Q: What does r2SCAN give for Y3RhIr2 (P4/mmm)?
A: The μ0M is 0.029 T and the electron spin polarisation at εF is 20 %.